First-principles data

Crystal & Space group & Method & Formation energy [eV/atom] \\
\hline
RbPt2Cd3 & Cmcm & r2SCAN meta-GGA & -0.36 \\